formula	system	functional	remark	result
bare Ge(100), with buckled dimers (p(2×2))	surface Ge atom (bonded to 3 Ge, and to Pt of the adsorbate; 0.4 Å below the adsorbate-free surface's top heavy atom) beside reacted Pt(MeCp)Me3 (split into C8H13Pt (on Ge) and CH3 (on Ge)), coverage 0.78 per nm²	r2SCAN ΔSCF on r2SCAN+rVV10 geometries	its lab check passed, but had no case like this; a 3p hole stands in for the 3d one; other products may be lower	Ge 3d5/2 binding energy (referenced to the vacuum level of the adsorbate-free surface, calibrated to one measured line) 33.88 eV; Ge 3d5/2 binding energy shift relative to the substrate peak 0.08 eV; initial-state contribution to the Ge 3d5/2 core-level shift relative to the substrate peak 0.05 eV; final-state (screening) contribution to the Ge 3d5/2 binding energy shift from the substrate line 0.03 eV
dimer-reconstructed Si0.5Ge0.5(100) bearing OH on Si and H on Ge in all dimers, in an alternating left-right pattern along the row	surface Ge atom (bonded to O, Ge and 2 Si; 2.8 Å below the adsorbate-free surface's top heavy atom) beside reacted F2 (split into 2 × F (on Si)), θ = 0.82 nm⁻²	PBEsol ΔSCF on r2SCAN+rVV10 geometries	one random arrangement of the alloy; a 3p hole stands in for the 3d one; other products may be lower	Ge 3d5/2 binding energy (referenced to the vacuum level of the adsorbate-free surface, calibrated to one measured line) 34.07 eV; Ge 3d5/2 binding energy shift relative to the substrate peak 0.70 eV